- Li2CaGeO4 [I-42m]: r²SCAN maximum electromechanical coupling coefficient k_t² 7.8 %, maximum longitudinal piezoelectric coefficient d<sub>33</sub> 11.4 pC/N, maximum longitudinal piezoelectric stress coefficient 1.08 C m⁻², highest e<sub>31</sub>,f of a substrate-clamped film 1.76 C m⁻², piezoelectric voltage coefficient g<sub>33</sub> along the direction of its maximum 109.3 mV m/N, maximum piezoelectric energy-harvesting FOM (e<sub>31</sub>,f)²/(ε_0ε_r) 29.3 GPa
- Li<sub>2</sub>BiCuCl<sub>6</sub> [R3]: r2SCAN+rVV10 maximum electromechanical coupling coefficient k_t² 1.0 %, maximum longitudinal piezoelectric coefficient d<sub>33</sub> 4.8 pC/N, maximum longitudinal piezoelectric stress coefficient 0.17 C m⁻², piezoelectric voltage coefficient g<sub>33</sub> along the direction of its maximum 50.0 mV m/N, piezoelectric d coefficient for hydrostatic loading 6.2 pC/N, largest shear component of the piezoelectric tensor d<sub>ij</sub> 9.4 pC/N
- Li<sub>3</sub>NbS<sub>4</sub> [P-43m]: r²SCAN maximum electromechanical coupling coefficient k_t² 0.0 %, maximum longitudinal piezoelectric coefficient d<sub>33</sub> 1.5 pC/N, maximum longitudinal piezoelectric stress coefficient 0.01 C m⁻², highest e<sub>31</sub>,f of a substrate-clamped film 0.02 C m⁻², piezoelectric voltage coefficient g<sub>33</sub> along the direction of its maximum 43.2 mV m/N, maximum piezoelectric energy-harvesting FOM (e<sub>31</sub>,f)²/(ε_0ε_r) 0.0 GPa
- RbCaRhH<sub>6</sub> [F-43m]: r²SCAN maximum electromechanical coupling coefficient k_t² 26.6 %, maximum longitudinal piezoelectric stress coefficient 1.40 C m⁻², highest e<sub>31</sub>,f of a substrate-clamped film 2.21 C m⁻², maximum piezoelectric energy-harvesting FOM (e<sub>31</sub>,f)²/(ε_0ε_r) 25.4 GPa, piezoelectric d coefficient for hydrostatic loading 0.0 pC/N, largest squared coupling factor of the thickness-shear mode 67.9 %
- ScO(OH) [Pmn21]: r²SCAN maximum electromechanical coupling coefficient k_t² 4.2 %, maximum longitudinal piezoelectric coefficient d<sub>33</sub> 4.7 pC/N, maximum longitudinal piezoelectric stress coefficient 1.17 C m⁻², highest e<sub>31</sub>,f of a substrate-clamped film 0.45 C m⁻², piezoelectric voltage coefficient g<sub>33</sub> along the direction of its maximum 35.1 mV m/N, maximum piezoelectric energy-harvesting FOM (e<sub>31</sub>,f)²/(ε_0ε_r) 1.5 GPa
- TiPN<sub>3</sub> [Cc]: r²SCAN maximum electromechanical coupling coefficient k_t² 2.0 %, maximum longitudinal piezoelectric coefficient d<sub>33</sub> 5.9 pC/N, maximum longitudinal piezoelectric stress coefficient 0.53 C m⁻², highest e<sub>31</sub>,f of a substrate-clamped film 0.86 C m⁻², piezoelectric voltage coefficient g<sub>33</sub> along the direction of its maximum 64.2 mV m/N, maximum piezoelectric energy-harvesting FOM (e<sub>31</sub>,f)²/(ε_0ε_r) 6.5 GPa
- Sr6CaH12Br2 [P-6]: r²SCAN maximum electromechanical coupling coefficient k_t² 0.3 %, maximum longitudinal piezoelectric coefficient d<sub>33</sub> 2.6 pC/N, maximum longitudinal piezoelectric stress coefficient 0.13 C m⁻², highest e<sub>31</sub>,f of a substrate-clamped film 0.17 C m⁻², piezoelectric voltage coefficient g<sub>33</sub> along the direction of its maximum 28.6 mV m/N, maximum piezoelectric energy-harvesting FOM (e<sub>31</sub>,f)²/(ε_0ε_r) 0.3 GPa
- RbTaB<sub>2</sub>O<sub>6</sub> [Cm]: r²SCAN maximum electromechanical coupling coefficient k_t² 28.9 %, maximum longitudinal piezoelectric coefficient d<sub>33</sub> 37.1 pC/N, maximum longitudinal piezoelectric stress coefficient 3.61 C m⁻², highest e<sub>31</sub>,f of a substrate-clamped film 2.47 C m⁻², piezoelectric voltage coefficient g<sub>33</sub> along the direction of its maximum 117.8 mV m/N, maximum piezoelectric energy-harvesting FOM (e<sub>31</sub>,f)²/(ε_0ε_r) 20.7 GPa
- SrCaIBr<sub>3</sub> [P2<sub>1</sub>]: r2SCAN+rVV10 maximum electromechanical coupling coefficient k_t² 0.1 %, maximum longitudinal piezoelectric coefficient d<sub>33</sub> 2.2 pC/N, maximum longitudinal piezoelectric stress coefficient 0.07 C m⁻², highest e<sub>31</sub>,f of a substrate-clamped film 0.09 C m⁻², piezoelectric voltage coefficient g<sub>33</sub> along the direction of its maximum 32.7 mV m/N, maximum piezoelectric energy-harvesting FOM (e<sub>31</sub>,f)²/(ε_0ε_r) 0.1 GPa
- Lu<sub>3</sub>CuSiS<sub>7</sub> [P6<sub>3</sub>]: r²SCAN maximum electromechanical coupling coefficient k_t² 21.3 %, maximum longitudinal piezoelectric coefficient d<sub>33</sub> 48.7 pC/N, maximum longitudinal piezoelectric stress coefficient 1.58 C m⁻², highest e<sub>31</sub>,f of a substrate-clamped film 1.55 C m⁻², piezoelectric voltage coefficient g<sub>33</sub> along the direction of its maximum 224.9 mV m/N, maximum piezoelectric energy-harvesting FOM (e<sub>31</sub>,f)²/(ε_0ε_r) 14.3 GPa
- CuScS<sub>2</sub> [P3m1]: r²SCAN maximum electromechanical coupling coefficient k_t² 1.0 %, maximum longitudinal piezoelectric coefficient d<sub>33</sub> 4.9 pC/N, maximum longitudinal piezoelectric stress coefficient 0.51 C m⁻², highest e<sub>31</sub>,f of a substrate-clamped film 0.46 C m⁻², piezoelectric voltage coefficient g<sub>33</sub> along the direction of its maximum 28.3 mV m/N, maximum piezoelectric energy-harvesting FOM (e<sub>31</sub>,f)²/(ε_0ε_r) 1.2 GPa
- ordered K<sub>0.5</sub>Li<sub>0.5</sub>Br [Cmc2<sub>1</sub>]: r²SCAN maximum electromechanical coupling coefficient k_t² 1.7 %, maximum longitudinal piezoelectric coefficient d<sub>33</sub> 10.4 pC/N, maximum longitudinal piezoelectric stress coefficient 0.19 C m⁻², piezoelectric voltage coefficient g<sub>33</sub> along the direction of its maximum 144.7 mV m/N, piezoelectric d coefficient for hydrostatic loading 1.5 pC/N, largest shear component of the piezoelectric tensor d<sub>ij</sub> 15.2 pC/N